| formula | space group | functional | result |
|---|---|---|---|
| orthorhombic Cu$_{2}$GeSe$_{2}$S | No. 36 | HSE06+D3 | calculated minimum vertical gap between the valence and conduction bands 1.29 eV; calculated electronic band gap E$_{g}$ with SOC included 1.25 eV; mass per unit volume 5.46 g/cc; E$_{compound}$ − E$_{competing}$ phases 24 meV per atom |
| tetragonal potassium plutonium oxide (K$_{2}$PuO$_{4}$) | No. 139 | r2SCAN meta-GGA | magnetic moment 0.00 μB per atom |
| half-Heusler TbNiBi | - | r2SCAN meta-GGA | mass per unit volume 10.56 g/cc; E$_{compound}$ − E$_{competing}$ phases -23 meV per atom |
| BaBeS2 | I-42d | HSE06 hybrid DFT | magnetic moment 0.00 μB per atom |